Task: estimate the DFT (r2SCAN) result for Y4GeS3 (I4/mmm, No. 139).
Answer: 400–700 nm absorption cross section per volume of a sphere in water in the small-particle limit 19 μm²/μm³ and 700–1350 nm absorption cross section per volume of a sphere in water in the small-particle limit 20 μm²/μm³